First-principles data

A Zn atom (bonded to 4 O; 3.58 Å from the defect) at interstitial H (charge +1; as a hydroxyl; nearest metals Ga at 2.5 Å, Zn at 2.5 Å, Ga at 2.7 Å, Ga at 3.4 Å and In at 3.4 Å) in amorphous InGaZnO4 (cooled at 270 K/ps) was studied in DFT-r2SCAN (remark: not checked against measurements; a learned potential made the glass; without the cell's charged background, about 0.2 eV higher per unit of positive charge; with the core hole its sign may differ), where its initial-state Zn 1s binding-energy shift (relative to its element's mean in the defect-free film) equals 0.07 eV and its initial-state Zn 1s binding-energy shift (relative to the same atom without the defect) equals 0.12 eV.
A Zn atom (bonded to 4 O; 2.99 Å from the defect) at interstitial H (charge -1; as H on metal; nearest metals Zn at 1.7 Å, Zn at 1.8 Å, In at 2.7 Å, Zn at 2.7 Å and Zn at 2.9 Å) in amorphous In-Zn-O with In:Zn = 1:3 was studied in DFT-r2SCAN (remark: not checked against measurements; a learned potential made the glass; usually not the lowest form at this charge; without the cell's charged background, about 0.2 eV higher per unit of positive charge; with the core hole its sign may differ), where its initial-state Zn 1s binding-energy shift (relative to its element's mean in the defect-free film) equals 0.12 eV and its initial-state Zn 1s binding-energy shift (relative to the same atom without the defect) equals -0.12 eV.
A Zn atom (bonded to 4 O; to 5 O without the defect; 2.69 Å from the defect) at an O vacancy holding one H (charge -1; as H on metal; the missing O was bonded to 4 Zn; nearest metals Zn at 1.8 Å, Zn at 1.8 Å, Zn at 2.2 Å, Zn at 2.7 Å and Zn at 3.3 Å) in amorphous Ga-Zn-O with Ga:Zn = 1:5 was studied in DFT-r2SCAN (remark: not checked against measurements; a learned potential made the glass; metals trap two of the electrons, and in HSE06 such forms are almost never as stable as charge +1; without the cell's charged background, about 0.2 eV higher per unit of positive charge; with the core hole its sign may differ), where its initial-state Zn 1s binding-energy shift (relative to its element's mean in the defect-free film) equals 0.05 eV and its initial-state Zn 1s binding-energy shift (relative to the same atom without the defect) equals 0.24 eV.
A Zn atom (bonded to 4 O; 3.43 Å from the defect) at interstitial H (charge -1; as a hydroxyl; nearest metals Zn at 2.7 Å, Ga at 2.7 Å, Zn at 2.7 Å, In at 2.8 Å and In at 3.0 Å) in non-crystalline In–Ga–Zn oxide with [In]:[Ga]:[Zn] = 4:2:3 was studied in DFT-r2SCAN (remark: not checked against measurements; a learned potential made the glass; metals trap two of the electrons, and in HSE06 such forms are almost never as stable as charge +1; includes a lasting rearrangement of the glass; without the cell's charged background, about 0.2 eV higher per unit of positive charge; with the core hole its sign may differ), where its initial-state Zn 1s binding-energy shift (relative to its element's mean in the defect-free film) equals 0.19 eV and its initial-state Zn 1s binding-energy shift (relative to the same atom without the defect) equals -0.08 eV.
Within DFT-r2SCAN, a Zn atom (bonded to 3 O; to 4 O without the defect; 2.54 Å from the defect) at an O vacancy holding one H (charge -1; as H on metal; the missing O was bonded to 1 Ga and 2 Zn; nearest metals Ga at 1.9 Å, Zn at 2.0 Å, Zn at 2.5 Å, Zn at 3.5 Å and Zn at 3.6 Å) in non-crystalline In–Ga–Zn oxide with [In]:[Ga]:[Zn] = 1:1:4 (remark: not checked against measurements; a learned potential made the glass; metals trap two of the electrons, and in HSE06 such forms are almost never as stable as charge +1; includes a lasting rearrangement of the glass; without the cell's charged background, about 0.2 eV higher per unit of positive charge; with the core hole its sign may differ) is found to have an initial-state Zn 1s binding-energy shift (relative to its element's mean in the defect-free film) of 0.67 eV and an initial-state Zn 1s binding-energy shift (relative to the same atom without the defect) of 1.10 eV.
Within DFT-r2SCAN, a Zn atom (bonded to 4 O; 3.98 Å from the defect) at an O vacancy holding two H (charge +2; as one H on metal and a hydroxyl; the missing O was bonded to 3 In and 1 Zn; nearest metals In at 2.0 Å, In at 2.5 Å, In at 2.6 Å, Zn at 2.6 Å and In at 3.6 Å) in non-crystalline In–Ga–Zn oxide with [In]:[Ga]:[Zn] = 5:1:3 (remark: not checked against measurements; a learned potential made the glass; without the cell's charged background, about 0.2 eV higher per unit of positive charge; with the core hole its sign may differ) is found to have an initial-state Zn 1s binding-energy shift (relative to its element's mean in the defect-free film) of 0.22 eV and an initial-state Zn 1s binding-energy shift (relative to the same atom without the defect) of 0.21 eV.
Within DFT-r2SCAN, a Zn atom (bonded to 4 O; 3.93 Å from the defect) at interstitial H (charge +1; as a hydroxyl; nearest metals Zn at 2.3 Å, In at 2.4 Å, In at 2.5 Å, Zn at 2.6 Å and In at 3.0 Å) in non-crystalline In–Ga–Zn oxide with [In]:[Ga]:[Zn] = 5:1:6 (remark: not checked against measurements; a learned potential made the glass; without the cell's charged background, about 0.2 eV higher per unit of positive charge; with the core hole its sign may differ) is found to have an initial-state Zn 1s binding-energy shift (relative to its element's mean in the defect-free film) of 0.19 eV and an initial-state Zn 1s binding-energy shift (relative to the same atom without the defect) of 0.06 eV.
A Zn atom (bonded to 4 O; 3.11 Å from the defect) at interstitial H (charge -1; as H on metal; nearest metals Zn at 1.7 Å, Zn at 1.8 Å, Ga at 2.5 Å, Zn at 3.1 Å and Ga at 3.3 Å) in amorphous Ga-Zn-O with Ga:Zn = 1:1 was studied in DFT-r2SCAN (remark: not checked against measurements; a learned potential made the glass; usually not the lowest form at this charge; without the cell's charged background, about 0.2 eV higher per unit of positive charge; with the core hole its sign may differ), where its initial-state Zn 1s binding-energy shift (relative to its element's mean in the defect-free film) equals -0.24 eV and its initial-state Zn 1s binding-energy shift (relative to the same atom without the defect) equals -0.06 eV.
A Zn atom (bonded to 3 O and 1 H; to 4 O without the defect; 1.71 Å from the defect) at an O vacancy holding one H (charge +1; as H on metal; the missing O was bonded to 1 In, 1 Ga and 2 Zn; nearest metals Zn at 2.0 Å, Zn at 2.0 Å, Ga at 2.2 Å, In at 2.9 Å and Zn at 3.1 Å) in non-crystalline In–Ga–Zn oxide with [In]:[Ga]:[Zn] = 2:1:2 was studied in DFT-r2SCAN (remark: not checked against measurements; a learned potential made the glass; includes a lasting rearrangement of the glass; without the cell's charged background, about 0.2 eV higher per unit of positive charge; with the core hole its sign may differ), where its initial-state Zn 1s binding-energy shift (relative to its element's mean in the defect-free film) equals 0.66 eV and its initial-state Zn 1s binding-energy shift (relative to the same atom without the defect) equals 0.63 eV.
Within DFT-r2SCAN, a Zn atom (bonded to 5 O; 2.77 Å from the defect) at an O vacancy (charge +2; the missing O was bonded to 3 In and 1 Zn; nearest metals Zn at 2.1 Å, In at 2.4 Å, In at 2.6 Å, In at 2.7 Å and Zn at 2.8 Å) in amorphous In-Zn-O with In:Zn = 1:1 (remark: not checked against measurements; a learned potential made the glass; without the cell's charged background, about 0.2 eV higher per unit of positive charge; with the core hole its sign may differ) is found to have an initial-state Zn 1s binding-energy shift (relative to its element's mean in the defect-free film) of -0.20 eV and an initial-state Zn 1s binding-energy shift (relative to the same atom without the defect) of 0.18 eV.
A Zn atom (bonded to 3 O; to 4 O without the defect; 2.44 Å from the defect) at an O vacancy (charge +2; the missing O was bonded to 1 In and 2 Zn; nearest metals In at 2.4 Å, Zn at 2.4 Å, Zn at 2.7 Å, In at 3.6 Å and In at 3.7 Å) in amorphous In-Zn oxide (In:Zn = 5:1) was studied in DFT-r2SCAN (remark: not checked against measurements; a learned potential made the glass; without the cell's charged background, about 0.2 eV higher per unit of positive charge; with the core hole its sign may differ), where its initial-state Zn 1s binding-energy shift (relative to its element's mean in the defect-free film) equals 0.91 eV and its initial-state Zn 1s binding-energy shift (relative to the same atom without the defect) equals 1.02 eV.
Within DFT-r2SCAN, a Zn atom (bonded to 4 O; 3.61 Å from the defect) at an O vacancy (charge +2; the missing O was bonded to 2 In and 2 Zn; nearest metals In at 1.8 Å, Zn at 2.2 Å, Zn at 2.5 Å, In at 2.9 Å and Zn at 3.2 Å) in amorphous In-Zn oxide (In:Zn = 1:5) (remark: not checked against measurements; a learned potential made the glass; without the cell's charged background, about 0.2 eV higher per unit of positive charge; with the core hole its sign may differ) is found to have an initial-state Zn 1s binding-energy shift (relative to its element's mean in the defect-free film) of -0.12 eV and an initial-state Zn 1s binding-energy shift (relative to the same atom without the defect) of 0.14 eV.
A Zn atom (bonded to 4 O; 3.38 Å from the defect) at an O vacancy holding one H (charge -1; as H on metal; the missing O was bonded to 1 In, 1 Ga and 2 Zn; nearest metals Zn at 2.0 Å, Ga at 2.0 Å, In at 2.1 Å, Zn at 2.3 Å and Zn at 3.4 Å) in non-crystalline In–Ga–Zn oxide with [In]:[Ga]:[Zn] = 1:1:2 was studied in DFT-r2SCAN (remark: not checked against measurements; a learned potential made the glass; it may ionize in a larger cell; metals trap two of the electrons, and in HSE06 such forms are almost never as stable as charge +1; without the cell's charged background, about 0.2 eV higher per unit of positive charge; with the core hole its sign may differ), where its initial-state Zn 1s binding-energy shift (relative to its element's mean in the defect-free film) equals -0.13 eV and its initial-state Zn 1s binding-energy shift (relative to the same atom without the defect) equals 0.04 eV.
A Zn atom (neighbours O at 1.87, 1.96 and 1.98 Å; H at 1.77 Å; nearest metal Zn at 2.91 Å; 1.72 Å from the defect) at an O vacancy holding one H (charge +1; as H on metal; the missing O was bonded to 1 Ga and 3 Zn; nearest metals Zn at 1.7 Å, Zn at 1.9 Å, Zn at 2.2 Å, Ga at 2.9 Å and Zn at 2.9 Å) in non-crystalline In–Ga–Zn oxide with [In]:[Ga]:[Zn] = 1:3:6 was studied in DFT-r2SCAN (remark: not checked against measurements; a learned potential made the glass; without the cell's charged background, about 0.2 eV higher per unit of positive charge; with the core hole its sign may differ), where its initial-state Zn 1s binding-energy shift (relative to its element's mean in the defect-free film) equals 0.49 eV and its initial-state Zn 1s binding-energy shift (relative to the same atom without the defect) equals 0.70 eV.
A Zn atom (bonded to 4 O; 3.51 Å from the defect) at an O vacancy holding one H (charge -1; as H on metal; the missing O was bonded to 2 Ga and 1 Zn; nearest metals Zn at 1.6 Å, Ga at 1.8 Å, Zn at 3.0 Å, Ga at 3.2 Å and Zn at 3.3 Å) in amorphous Ga-Zn-O with Ga:Zn = 1:2 was studied in DFT-r2SCAN (remark: not checked against measurements; a learned potential made the glass; metals trap two of the electrons, and in HSE06 such forms are almost never as stable as charge +1; without the cell's charged background, about 0.2 eV higher per unit of positive charge; with the core hole its sign may differ), where its initial-state Zn 1s binding-energy shift (relative to its element's mean in the defect-free film) equals 0.27 eV and its initial-state Zn 1s binding-energy shift (relative to the same atom without the defect) equals -0.42 eV.
A Zn atom (bonded to 5 O; 3.61 Å from the defect) at interstitial H (charge +1; as a hydroxyl; nearest metals Zn at 2.4 Å, Zn at 2.5 Å, Zn at 2.7 Å, Ga at 3.1 Å and Ga at 3.1 Å) in amorphous In-Ga-Zn oxide (In:Ga:Zn = 1:2:1) was studied in DFT-r2SCAN (remark: not checked against measurements; a learned potential made the glass; without the cell's charged background, about 0.2 eV higher per unit of positive charge; with the core hole its sign may differ), where its initial-state Zn 1s binding-energy shift (relative to its element's mean in the defect-free film) equals -0.13 eV and its initial-state Zn 1s binding-energy shift (relative to the same atom without the defect) equals 0.23 eV.